{"formula": "clean TiN(100)", "case": "tris(cyclopentadienyl)lanthanum adsorbed on a full inhibitor layer of butanethiol (bound by BuSH → C4H9S* + ½ H2; 5.6 per nm²), less one molecule per cell,, 1.78 nm² of surface per supercell", "xc": "rev-vdW-DF2//r2SCAN+rVV10", "remark": "not checked against measurements; the reference layer relaxed to a lower form", "ΔE_ads for the molecularly adsorbed state (negative = stable) [eV]": -0.73}
{"formula": "Ru(0001), with a quarter layer of O in hcp hollows (2×2)", "case": "bis(ethylcyclopentadienyl)ruthenium adsorbed on a full inhibitor layer of aniline (bound by aniline → C6H6N* + ½ H2; 4.0 per nm²), 1.76 nm² cell", "xc": "r2SCAN+rVV10", "remark": "not checked against measurements", "ΔE_ads for the molecularly adsorbed state (negative = stable) [eV]": -0.71}
{"formula": "a-HfO2 (6.7 OH/nm²)", "case": "tetrakis(dimethylamido)hafnium adsorbed on a full inhibitor layer of benzoic acid (bound by PhCOOH + OH* → C7H5O2* + H2O; 5.0 per nm²), 1.19 nm² of surface per supercell", "xc": "rev-vdW-DF2//r2SCAN+rVV10", "remark": "not checked against measurements; one patch of a glass that a learned potential made", "ΔE_ads for the molecularly adsorbed state (negative = stable) [eV]": -0.65}
{"formula": "amorphous SiO2 with 4.1 OH per nm², carrying the product of O-H* + CoCp(CO)2 → O-Co(CO)2* + CpH", "case": "reaction Co(CO)2* + H2 → CoH(CO)2* + H* (with that H on an atom that held the fragment), 1.45 nm² cell", "xc": "r2SCAN+rVV10", "remark": "one patch of a glass that a learned potential made; other bonds change too; the precursor's own reaction is doubtful; the slab has a lower form", "Bader partial charge on the reacting O atom in the transition-state structure [e]": -1.47, "Bader partial charge on the reacting Co atom in the transition-state structure [e]": 0.81}